Simulation summary

With r²SCAN, we obtain for trigonal AgAlS2 (P3m1) a max. longitudinal piezo coefficient e of 1.50 C m⁻², an absolute value of the hydrostatic piezoelectric charge coefficient of 0.9 pC/N, a max. longitudinal piezo voltage constant g of 68.6 mV m/N, a maximum thickness-mode electromechanical coupling coefficient k_t² of 5.7 %, a peak electromechanical coupling k² of the shear thickness mode of 14.6 % and a maximum clamped-film piezoelectric constant e_31,f of 2.06 C m⁻².
Calculations on tetragonal AgCd2AlSe4 (I-42m) with r2SCAN+rVV10 and r2SCAN yield a max. longitudinal piezo coefficient e of 0.29 C m⁻², an effective d_33 along the optimum direction of 6.4 pC/N, a max. piezo charge constant d (shear mode) of 13.0 pC/N, an absolute value of the hydrostatic piezoelectric charge coefficient of 0.0 pC/N, a max. longitudinal piezo voltage constant g of 75.5 mV m/N and a maximum thickness-mode electromechanical coupling coefficient k_t² of 1.1 %.
Calculations on orthorhombic Ba5(BO3)3Br (C2221) with r²SCAN yield a max. longitudinal piezo coefficient e of 0.11 C m⁻², an effective d_33 along the optimum direction of 3.0 pC/N, a max. piezo charge constant d (shear mode) of 21.9 pC/N, an absolute value of the hydrostatic piezoelectric charge coefficient of 0.0 pC/N, a max. longitudinal piezo voltage constant g of 27.7 mV m/N and a maximum thickness-mode electromechanical coupling coefficient k_t² of 0.1 %.
Calculations on orthorhombic SrCaZnAs2 (Cmc21) with r2SCAN+rVV10 and r2SCAN yield a max. longitudinal piezo coefficient e of 1.10 C m⁻², an effective d_33 along the optimum direction of 30.0 pC/N, a max. piezo charge constant d (shear mode) of 39.2 pC/N, an absolute value of the hydrostatic piezoelectric charge coefficient of 9.6 pC/N, a max. longitudinal piezo voltage constant g of 152 mV m/N and a maximum thickness-mode electromechanical coupling coefficient k_t² of 11.8 %.
With r2SCAN+rVV10 and r2SCAN, we obtain for cubic ordered Hg0.75Zn0.25S (P-43m) a max. longitudinal piezo coefficient e of 0.83 C m⁻², an effective d_33 along the optimum direction of 17.0 pC/N, a max. piezo charge constant d (shear mode) of 29.5 pC/N, an absolute value of the hydrostatic piezoelectric charge coefficient of 0.0 pC/N, a max. longitudinal piezo voltage constant g of 89.1 mV m/N and a maximum thickness-mode electromechanical coupling coefficient k_t² of 3.9 %.
With r2SCAN and HSE06, we obtain for triclinic Li3Nb4O12 (P1) a max. longitudinal piezo coefficient e of 5.06 C m⁻², an effective d_33 along the optimum direction of 50.0 pC/N, a max. piezo charge constant d (shear mode) of 107 pC/N, an absolute value of the hydrostatic piezoelectric charge coefficient of 10.6 pC/N, a max. longitudinal piezo voltage constant g of 92.5 mV m/N and a maximum thickness-mode electromechanical coupling coefficient k_t² of 36.1 %.
Calculations on Ga2Se2S (Cc) with r²SCAN yield a max. longitudinal piezo coefficient e of 0.27 C m⁻², an effective d_33 along the optimum direction of 4.9 pC/N, a max. piezo charge constant d (shear mode) of 9.0 pC/N, an absolute value of the hydrostatic piezoelectric charge coefficient of 4.7 pC/N, a max. longitudinal piezo voltage constant g of 46.3 mV m/N and a maximum thickness-mode electromechanical coupling coefficient k_t² of 0.7 %.
With r2SCAN+rVV10 and r2SCAN, we obtain for monoclinic BaAg2SiTe2Se2 (C2) a max. longitudinal piezo coefficient e of 0.51 C m⁻², an absolute value of the hydrostatic piezoelectric charge coefficient of 9.8 pC/N, a max. longitudinal piezo voltage constant g of 146 mV m/N, a maximum thickness-mode electromechanical coupling coefficient k_t² of 4.6 %, a maximum clamped-film piezoelectric constant e_31,f of 0.54 C m⁻² and a maximum harvesting FOM (e_31,f)²/(ε_0ε_r) of 2.0 GPa.